reaction in which aqueous H2O2 retains its O–O bond while splitting the Ge–N bond of a GeF3-NH2 cluster mimicking an oxidized germanium nitride surface, 3 added explicit waters, c(etchant) = 1 mol/L, along the associative path | ωB97M-V/C-PCM//B3LYP-D4 (remark: this method missed its lab check) | largest free energy barrier at 25 °C measured from the reactants or any preceding minimum 87.1 kJ mol⁻¹ | per-bond log10 TST rate (rate in s⁻¹) for 1 M etchant at T = 25 °C -2.5
Cd–S bond cleavage in Cd(OH)(H2O)2-SH (a cluster model of CdS) by H3PO4 in aqueous solution, direct reaction in 1 M etchant without forming an adduct, 3 extra explicit solvent waters | ωB97M-V/C-PCM//B3LYP-D4 (remark: this method missed its lab check; the metal has fewer neighbors than in many solids, so may react far more easily than its film; the metal may hold too few waters; ωB97M-V's barriers on metals are below measured ones) | largest free energy barrier at 25 °C measured from the reactants or any preceding on- or off-pathway minimum 57.6 kJ mol⁻¹ | per-bond log10 TST rate (rate in s⁻¹) for 1 M etchant at T = 25 °C 2.7
reaction Si(OH)3-SiH2F + F⁻ (Si-Si cleavage, aqueous, Si cluster model), 3 additional explicit waters, etchant concentration 1 mol/L, associative mechanism, alternative to the lowest-energy path located | ωB97M-V/SMD//B3LYP-D4 (remark: this method missed its lab check) | largest free energy barrier at 25 °C measured from the reactants or any preceding minimum 44.4 kJ mol⁻¹
the aqueous cleavage of the Ge-Si bond of Ge(OH)3-SiH3 (a cluster model of SiGe) by OH⁻ with N(CH3)4⁺, 3 further explicit waters, etchant at 1 mol/L, its parts already together, associative path | PBE0-D3(BJ)/SMD//B3LYP-D4 (remark: this method missed its lab check; ωB97M-V's barriers for Ge and SiGe are far above those from measured etch rates) | largest free energy barrier at 25 °C measured from the reactants or any preceding minimum 82.6 kJ mol⁻¹ | log10(k_Eyring/s⁻¹) per bond at 25 °C with 1 mol/L pre-associated etchant -1.7
aqueous Zr(OH)3-OZr(OH)3 + OH⁻ reaction (Zr–O cleavage, ZrO2 cluster model), extra explicit H2O: 4, etchant: 1 mol/L, reaction type: hydrolysis | ωB97M-V/SMD//B3LYP-D4 (remark: this method missed its lab check; the metal has fewer neighbors than in many solids, so may react far more easily than its film; the metal may hold too few waters; ωB97M-V's barriers on metals are below measured ones; forms with a further bridge, which can be much lower, were left out) | largest free energy barrier at 25 °C measured from the reactants or any preceding minimum 45.8 kJ mol⁻¹ | per-bond log10 TST rate (rate in s⁻¹) for 1 M etchant at T = 25 °C 4.8
the aqueous oxidation of the Si-H bond of Si(OSiH3)2(SiH3)-H (a cluster model of silicon's native oxide) by H2O2 with HCl, 3 further explicit waters, etchant at 1 mol/L, its parts already together, one-step oxidation | PBE0-D3(BJ)/SMD//B3LYP-D4 (remark: this method missed its lab check; another saddle is lower in this method) | largest free energy barrier at 25 °C measured from the reactants or any preceding minimum 116.0 kJ mol⁻¹ | log10(k_Eyring/s⁻¹) per bond at 25 °C with 1 mol/L pre-associated etchant -7.5
the aqueous cleavage of the W-O bond of WO2(OH)-OWO2OH (a cluster model of WO3) by acetic acid, 3 further explicit waters, etchant at 1 mol/L, a path on which the metal first binds the new group | ωB97M-V/SMD//B3LYP-D4 (remark: this method missed its lab check; the metal has fewer neighbors than in many solids, so may react far more easily than its film; the metal may hold too few waters; ωB97M-V's barriers on metals are below measured ones; forms with a further bridge, which can be much lower, were left out) | largest free energy barrier at 25 °C measured from the reactants or any preceding minimum 42.4 kJ mol⁻¹ | per-bond log10 TST rate (rate in s⁻¹) for 1 M etchant at T = 25 °C 5.4
aqueous In(OH)2(H2O)-PH2 + OH⁻ reaction (In–P cleavage, InP cluster model), extra explicit H2O: 2, etchant: 1 mol/L, reaction type: hydrolysis | PBE0-D3(BJ)/SMD//B3LYP-D4 (remark: this method missed its lab check; the metal has fewer neighbors than in many solids, so may react far more easily than its film; the metal may hold too few waters; ωB97M-V's barriers on metals are below measured ones) | largest free energy barrier at 25 °C measured from the reactants or any preceding minimum 113.4 kJ mol⁻¹ | per-bond log10 TST rate (rate in s⁻¹) for 1 M etchant at T = 25 °C -7.1
Si-Ge bond oxidation by H2O2 + NH3 in water (SiGe, cluster model Si(OH)3-GeH3), 3 additional explicit water molecules, 1 M preassociated etchant, stepwise oxidation | PBE0-D3(BJ)/SMD//B3LYP-D4 (remark: this method missed its lab check; ωB97M-V's barriers for Ge and SiGe are far above those from measured etch rates) | largest free energy barrier at 25 °C measured from the reactants or any preceding minimum 53.7 kJ mol⁻¹ | log10(k_Eyring/s⁻¹) per bond at 25 °C with 1 mol/L pre-associated etchant 3.4
Zr-O bond-breaking step in the wet etch of Zr(OH)3-OSi(OH)3 (cluster model of Zr silicate) by aqueous H2O2 (O-O bond retained), extra explicit waters: 3, etchant: 1 M, path: new group binds to the metal first | ωB97M-V/C-PCM//B3LYP-D4 (remark: this method missed its lab check; the metal has fewer neighbors than in many solids, so may react far more easily than its film; the metal may hold too few waters; ωB97M-V's barriers on metals are below measured ones; forms with a further bridge, which can be much lower, were left out) | largest free energy barrier at 25 °C measured from the reactants or any preceding minimum 65.4 kJ mol⁻¹ | per-bond log10 TST rate (rate in s⁻¹) for 1 M etchant at T = 25 °C 1.3
Si(GeH3)(OH)2-GeH3 + H2O2 reaction in water (Si–Ge bond oxidation, cluster model of SiGe), alternative to the lowest reaction path found, via single-step oxidation, 2 extra explicit waters, c(etchant) = 1 mol/L | r²SCAN-D4/SMD//B3LYP-D4 (remark: this method missed its lab check; ωB97M-V's barriers for Ge and SiGe are far above those from measured etch rates) | largest free energy barrier at 25 °C measured from the reactants or any preceding minimum 46.7 kJ mol⁻¹
cleavage of the Si–Ge bond by aqueous F⁻ in the Si(OH)F2-GeH3 cluster model of SiGe, 3 added explicit waters, c(etchant) = 1 mol/L, along the associative path | ωB97M-V/C-PCM//B3LYP-D4 (remark: this method missed its lab check; ωB97M-V's barriers for Ge and SiGe are far above those from measured etch rates) | largest free energy barrier at 25 °C measured from the reactants or any preceding minimum 45.8 kJ mol⁻¹ | per-bond log10 TST rate (rate in s⁻¹) for 1 M etchant at T = 25 °C 4.8
the aqueous cleavage of the Ge-O bond of Ge(OH)F2-OGe(OH)3 (a cluster model of GeO2) by HF2⁻, 3 further explicit waters, etchant at 1 mol/L, an alternative to the lowest path found, associative path | ωB97M-V/SMD//B3LYP-D4 (remark: this method missed its lab check) | largest free energy barrier at 25 °C measured from the reactants or any preceding minimum 39.0 kJ mol⁻¹
the aqueous cleavage of the Si-C bond of Si(OSiH3)2(OH)-CH3 (a cluster model of a low-k organosilicate) by water, 3 further explicit waters, in pure water, an alternative to the lowest path found, dissociative path | LC-ωPBE-D3(BJ)/SMD//B3LYP-D4 (remark: this method missed its lab check; rough, as a constrained structure stands in for a saddle) | largest free energy barrier at 25 °C measured from the reactants or any preceding minimum 210.1 kJ mol⁻¹
NH3-assisted hydrolysis of the Si–Ge bond in the SiGe cluster model SiH3-GeH3 in aqueous solution, direct reaction in 1 M etchant without forming an adduct, 3 extra explicit solvent waters | ωB97M-V/C-PCM//B3LYP-D4 (remark: this method missed its lab check; ωB97M-V's barriers for Ge and SiGe are far above those from measured etch rates) | largest free energy barrier at 25 °C measured from the reactants or any preceding minimum 72.3 kJ mol⁻¹ | per-bond log10 TST rate (rate in s⁻¹) for 1 M etchant at T = 25 °C 0.1
Ge–Ge bond cleavage in GeH2(OH)-GeH3 (Ge cluster model) by H2O, assisted by NH3, in aqueous solution, 3 added explicit waters, c(etchant) = 1 mol/L, along the associative path | LC-ωPBE-D3(BJ)/SMD//B3LYP-D4 (remark: this method missed its lab check; ωB97M-V's barriers for Ge and SiGe are far above those from measured etch rates) | largest free energy barrier at 25 °C measured from the reactants or any preceding minimum 119.8 kJ mol⁻¹ | per-bond log10 TST rate (rate in s⁻¹) for 1 M etchant at T = 25 °C -8.2
water attack on cluster-modeled SiO2 (Si(OSiH3)(OH)2-OSiH3) with Si-O bond rupture in aqueous solution, no extra explicit H2O, [etchant] = 1 M, alternative associative pathway, not the lowest found | ωB97M-V/SMD//B3LYP-D4 (remark: this method missed its lab check) | largest free energy barrier at 25 °C measured from the reactants or any preceding minimum 145.1 kJ mol⁻¹
NH3-assisted hydrolysis of the Si–Si bond in the silicon cluster model Si(SiH3)2F-SiH3 in aqueous solution, 3 additional explicit waters, etchant concentration 1 mol/L, associative mechanism, alternative to the lowest-energy path located | r²SCAN-D4/SMD//B3LYP-D4 (remark: this method missed its lab check) | largest free energy barrier at 25 °C measured from the reactants or any preceding minimum 55.4 kJ mol⁻¹
aqueous HfF3-OHf(OH)3 + HF + H3O⁺ reaction (Hf–O cleavage, HfO2 cluster model), etchant conc. 1 M, its parts pre-associated, 3 added explicit waters, alternate to the lowest path located, metal takes up the entering group first | LC-ωPBE-D3(BJ)/SMD//B3LYP-D4 (remark: this method missed its lab check; a structure keeps a stray imaginary mode; the metal has fewer neighbors than in many solids, so may react far more easily than its film; the metal may hold too few waters; ωB97M-V's barriers on metals are below measured ones; forms with a further bridge, which can be much lower, were left out) | largest free energy barrier at 25 °C measured from the reactants or any preceding minimum 54.0 kJ mol⁻¹
aqueous cleavage of the Si-H bond of Si-H at a corner of a ten-atom cage cut from silicon and capped with H, as on a (111) face (a cluster model of silicon) by F⁻ with NH4⁺, 3 extra explicit H2O, [preassociated etchant] = 1 M, associative mechanism | r²SCAN-D4/SMD//B3LYP-D4 (remark: this method missed its lab check) | largest free energy barrier at 25 °C measured from the reactants or any preceding minimum 119.3 kJ mol⁻¹ | log10(k_Eyring/s⁻¹) per bond at 25 °C with 1 mol/L pre-associated etchant -8.1
the aqueous cleavage of the Si-Si bond of SiH(SiH3)2-SiH3 (a cluster model of silicon) by HF, 4 further explicit waters, etchant at 1 mol/L, associative path | PBE0-D3(BJ)/SMD//B3LYP-D4 (remark: this method missed its lab check) | largest free energy barrier at 25 °C measured from the reactants or any preceding minimum 127.6 kJ mol⁻¹ | per-bond log10 TST rate (rate in s⁻¹) for 1 M etchant at T = 25 °C -9.6
Si–O bond-breaking reaction of the SiO2 model cluster Si(OSiH3)(OH)2-OH with HF and HCl in water, 3 more H2O in the explicit shell, preassociated etchant at 1 mol/L, a further (second) alternative to the lowest route, associative | LC-ωPBE-D3(BJ)/SMD//B3LYP-D4 (remark: this method missed its lab check) | largest free energy barrier at 25 °C measured from the reactants or any preceding minimum 63.1 kJ mol⁻¹
wet-etch step in which aqueous F⁻ together with NH4⁺ breaks the Si-Ge bond of Si(OH)3-GeH3 (cluster model for SiGe), 3 extra explicit H2O, [preassociated etchant] = 1 M, associative mechanism | ωB97M-V/SMD//B3LYP-D4 (remark: this method missed its lab check; ωB97M-V's barriers for Ge and SiGe are far above those from measured etch rates) | largest free energy barrier at 25 °C measured from the reactants or any preceding minimum 32.1 kJ mol⁻¹ | log10(k_Eyring/s⁻¹) per bond at 25 °C with 1 mol/L pre-associated etchant 7.2
aqueous cleavage of the Si-Ge bond of SiH-Ge at a corner of a ten-atom cage cut from silicon and capped with H, as on a (111) face, with Si elsewhere (a cluster model of SiGe) by HF2⁻, 3 added explicit waters, c(etchant) = 1 mol/L, along the associative path | r²SCAN-D4/SMD//B3LYP-D4 (remark: this method missed its lab check; rough, as its top isn't a saddle; ωB97M-V's barriers for Ge and SiGe are far above those from measured etch rates) | largest free energy barrier at 25 °C measured from the reactants or any preceding minimum 94.4 kJ mol⁻¹ | per-bond log10 TST rate (rate in s⁻¹) for 1 M etchant at T = 25 °C -3.8